According to B2GP-PLYP-D3(BJ)//ωB97X-D3(BJ), dissociative ionization of gaseous FeI(CO) to FeI⁺ + CO + 2e⁻ by electron impact (remark: not checked against measurements) has a 0 K thermochemical threshold energy of 9.63 eV. According to rev-vdW-DF2, atomic hydrogen incorporated interstitially just below the Sc-terminated (010) facet of ScSi (axes c < a < b, 1.7 H atoms/nm², most stable site 2.15 to 4.3 Å deep) has a height of the hydrogen atom over the uppermost atoms of the pristine surface of -3.82 Å, a closest hydrogen–scandium contact distance of 2.14 Å, a closest hydrogen–silicon contact distance of 2.48 Å and a partial charge on H from Bader analysis of -0.58 e. At the transition-state theory on HSE06-D3(BJ)//r2SCAN+rVV10 level, MoCl5 adsorbed on a full inhibitor layer of aniline (bound by aniline + OH* → C6H6N* + H2O; 3.6 per nm²), less one molecule per cell, on native oxide of Co metal (wurtzite CoO(0001) model, 5.7 bridging OH groups per nm²) (10 Pa gas pressure, 1.40 nm² cell) (remark: not checked against measurements; the reference layer relaxed to a lower form; with estimated vibrations) shows a log10(θ) at adsorption-desorption equilibrium for the intact molecule, 400 °C, reactions ignored of 0.0. According to HSE06 hybrid DFT, an O vacancy near the interface of nitrided SiO2 on Si(001) (0.2 Å into the amorphous SiO2 from interface 1, total charge 0, reaction: Si-Si + H2 → Si-H + H-Si) (remark: one path at one site in one model; an end point may not be fully relaxed; the path dips below its start; not checked against measurements) has an energy of the reaction-path starting point relative to the neutral site and H₂ at infinite separation of 0.66 eV. At the DFT (PBEsol) level, a single Au adatom on Au(111) with the in-plane lattice compressed by 3% in both directions (remark: not checked against measurements) shows an activation energy for adatom hopping along the easiest direction of 0.086 eV. At the HSE06-D3(BJ)//r2SCAN+rVV10 level, the etch step (*O)3Zr(OH) + HF(g) → (*O)3ZrF + H2O(g) (HF replacing OH; Zr in place of the reacting Si atom) on α-cristobalite SiO₂ cut along the (101) plane and hydroxylated to 4.9 Q³ Si–OH groups per nm² (1.63 nm² supercell) (remark: the saddle covers only a later part of the step) shows a calculated band gap of the thin slab at the transition state, including surface states of 7.41 eV. According to rev-vdW-DF2 on r2SCAN+rVV10 geometries, free-standing monolayer 1H-MoS₂ with a 21.8°, Mo-Mo-bonded 5-7 tilt boundary and one adsorbed Zn atom (remark: the same calculation in r2SCAN+rVV10 missed its lab check) has a binding energy at the most stable site, relative to the free atom (positive = bound) of 0.88 eV, a saddle-point energy for passing through, measured from the free-atom limit of -0.10 eV, an energy at the most stable site relative to an adatom on the pristine sheet of -0.73 eV and an energy relative to an adatom on the pristine sheet at the transition state for passing through of 0.05 eV. At the DFT (PBEsol) level, an anatase TiO₂ supercell of 8 formula units with 2 V substituting for Ti and 2 N for O (most stable ordering identified (P21), optimized at zero stress, undistorted anatase axes labeled so that a ≤ b, single-domain state at 0 K and fixed strain) (remark: the same calculation in r2SCAN+rVV10 missed its lab check; the cell is polar, so this may be a frozen ferroelectric's response) shows an average static permittivity ⟨εs⟩ of 43.6, a static relative permittivity along the a axis of 49.6, a zero-frequency dielectric constant for E ∥ b of 49.6 and a zero-frequency relative permittivity for E ∥ c of 31.5.